DFT results

When KGe3As3 [Pnma] is calculated with r2SCAN+rVV10, the magnetization M is 0.00 μ_B/atom.

We ran r2SCAN+rVV10 on chalcopyrite silver aluminium sulfide [I-42d] and found that its magnetization M is 0.00 μ_B/atom.

When Ho4Zr3O12 [P-1] is calculated with DFT-r2SCAN (remark: 4f moments left out), the magnetization M is 0.00 μ_B/atom.

We ran DFT-r2SCAN on tetragonal Cd2P4PbSi [I-4] and found that its magnetization M is 0.00 μ_B/atom.

When orthorhombic BaMnF4 (barium manganese fluoride) [Cmc21] is calculated with r2SCAN+U, the magnetization M is 0.00 μ_B/atom.

When cubic CaIn5O8 [F-43m] is calculated with DFT-r2SCAN, the magnetization M is 0.00 μ_B/atom.

When tetragonal AlBCu2Se4 [I-4] is calculated with r2SCANh, the magnetization M is 0.00 μ_B/atom.

When Al2GeTe [I-42d] is calculated with HSEsol, the magnetization M is 0.00 μ_B/atom.

When tetragonal SrC4O4 (strontium squarate) [I4/mcm] is calculated with r2SCAN+rVV10, the magnetization M is 0.00 μ_B/atom.

When monoclinic Ag2Se4SiZn [Pc] is calculated with DFT-r2SCAN, the magnetization M is 0.00 μ_B/atom.

We ran DFT-r2SCAN on defect chalcopyrite zinc thiogallate [I-4] and found that its magnetization M is 0.00 μ_B/atom.

We ran r2SCAN+rVV10 on monoclinic GeSSe [P21/c] and found that its magnetization M is 0.00 μ_B/atom.

We ran DFT-r2SCAN on hexagonal AlPdTb [P-62m] (remark: 4f moments left out) and found that its magnetization M is 0.00 μ_B/atom.

When TlGaSe3 [P21/c] is calculated with r2SCAN+rVV10, the magnetization M is 0.00 μ_B/atom.

We ran r2SCAN+rVV10 on tetragonal Al2CuSe4 [I-42m] and found that its magnetization M is 0.00 μ_B/atom.

We ran DFT-r2SCAN on Cs4BaF6 [R-3c] and found that its magnetization M is 0.00 μ_B/atom.

We ran DFT-HSE06 on hexagonal AgHf2N [P63/mmc] and found that its magnetization M is 0.00 μ_B/atom.

When GdTiTaO6 [P312] is calculated with DFT-r2SCAN (remark: the magnetic order is undecided), the magnetization M is 0.78 μ_B/atom.

We ran DFT-r2SCAN on monoclinic AlFe6Ga2 [C2/m] and found that its magnetization M is 1.69 μ_B/atom.

When tetragonal CaHgP4Si2 [I-4] is calculated with DFT-r2SCAN, the magnetization M is 0.00 μ_B/atom.

We ran r2SCAN+U on monoclinic Ag2CoCuO4 [P2/m] and found that its magnetization M is 0.00 μ_B/atom.

We ran DFT-r2SCAN on rhombohedral Al4LaO12Pr3 [R32] (remark: 4f moments left out) and found that its magnetization M is 0.00 μ_B/atom.

When orthorhombic GaRhTa [Pnma] is calculated with DFT-r2SCAN, the magnetization M is 0.00 μ_B/atom.

When Hf2CuSi2 [C2/m] is calculated with DFT-r2SCAN, the magnetization M is 0.00 μ_B/atom.